{"formula": "AgTaWMo", "sg": "Pmmm", "xc": "GGA-PBEsol", "frequency of the lowest Γ-point optical mode (negative values denote imaginary frequencies) [cm⁻¹]": 89.13, "EPC constant λ": 0.725, "electron MFP at 300 K [nm]": 3.827}
{"formula": "Ag3AuC4N4S4", "sg": "Pm, monoclinic", "xc": "GGA-PBEsol", "m_e* [m_e]": 0.70}
{"formula": "MoCr7", "sg": "I4/mmm", "xc": "GGA-PBEsol", "single-crystal elastic constant C33 [GPa]": 511.1, "single-crystal elastic constant C44 [GPa]": 102.3, "Voigt-Reuss-Hill Poisson ratio ν_VRH": 0.302, "longitudinal acoustic velocity (polycrystalline average) [km s⁻¹]": 7.405, "isotropic aggregate V_S [km s⁻¹]": 3.943, "elastic Debye temperature θ_D [K]": 577.4}
{"formula": "KLuO2", "sg": "P63/mmc, hexagonal", "xc": "optPBE-vdW", "hole eff. mass (directional harmonic avg.) [m_e]": 1.228, "shear modulus (VRH average) [GPa]": 54.31, "Young's modulus (Voigt–Reuss–Hill average) [GPa]": 136.0, "single-crystal elastic constant C11 [GPa]": 202.1, "single-crystal elastic constant C12 [GPa]": 54.75}
{"formula": "LiTi2Ir3", "sg": "P4/mmm, tetragonal", "xc": "vdW-DF", "remark": "doubtful: it includes the strain energy of another functional's geometry", "E_form [eV per atom]": -0.81}
{"formula": "YScO4", "sg": "Cm, monoclinic", "case": "at p = 9 GPa", "xc": "LDA", "atomic volume [Å³ per atom]": 10.6}
{"formula": "L1₁-ordered PtCu", "case": "(11-20) plane strained biaxially by +3%", "xc": "HSE06", "frequency of the lowest Γ-point optical mode (negative values denote imaginary frequencies) [cm⁻¹]": 88.13}
{"formula": "Ba2AgSb", "sg": "Fm-3m", "xc": "rMGGAC", "calculated minimum direct energy gap [eV]": 0.781}
{"formula": "CdGa4Bi4O", "sg": "R3m, rhombohedral", "xc": "HISS", "atomic volume [Å³ per atom]": 28.3}
{"formula": "Li4SrAs2", "sg": "R-3m, rhombohedral", "xc": "LDA", "atomic volume [Å³ per atom]": 18.2}
{"formula": "WV2N", "sg": "C2/m, monoclinic", "xc": "r²SCAN", "mean distance d_avg of the 2 nearest atoms from the W site [Å]": 2.148}
{"formula": "Si5C3", "sg": "R3m, rhombohedral", "case": "+2% axial strain along [0001] at fixed cross-section", "xc": "non-SCC DFTB (tight binding)", "remark": "doubtful: it relaxed to a cell whose proportions differ from the given one's by over 8%", "frequency of the lowest Γ-point optical mode (negative values denote imaginary frequencies) [cm⁻¹]": 123.2}
{"formula": "LuAl2Si2", "sg": "P-3m1", "case": "-1.6% biaxial strain in the (0001) plane", "xc": "mBEEF", "density of states N(E) averaged over approximately E_F ± 0.2 eV [states/eV per atom]": 0.286, "strain-induced change in total energy [meV atom⁻¹]": 3.478, "average in-plane stress (σ_xx + σ_yy)/2 (tensile > 0) [GPa]": -2.138}
{"formula": "YRhCoP2", "sg": "I-4m2, tetragonal", "xc": "PBEsol+DMFT", "remark": "not the ground state", "highest long-lived on-site d-electron moment in the paramagnetic (PM) phase [μB]": 0.520, "maximum equal-time d-shell moment [μB]": 1.440, "quasiparticle mass renormalisation": 1.687}
{"formula": "BaHBrCl", "sg": "Pm, monoclinic", "case": "at p = 4 GPa", "xc": "r2SCAN+SOC", "atomic volume [Å³ per atom]": 24.4}
{"formula": "LaTi3", "sg": "Cmmm, orthorhombic", "xc": "LDA", "remark": "doubtful", "average v_F [10⁵ m/s]": 2.384}